DFT results

According to r2SCAN, an In atom (bonded to 6 O; to 5 O without the defect; 3.85 Å from the defect) at an O vacancy holding one H (charge -1; as H on metal; the missing O was bonded to 1 In and 2 Ga; nearest metals Ga at 1.7 Å, Ga at 1.8 Å, In at 2.5 Å, Ga at 3.4 Å and Zn at 3.4 Å) in amorphous InGaZnO₄ quenched at 270 K/ps (remark: such values missed their lab check, which had only other elements; a learned potential made the glass; metals trap two of the electrons, and in HSE06 such forms are almost never as stable as charge +1; includes a lasting rearrangement of the glass) has a ¹¹⁵In quadrupolar coupling constant C_Q of -44 MHz and an asymmetry parameter of the nuclear quadrupole interaction of 0.53.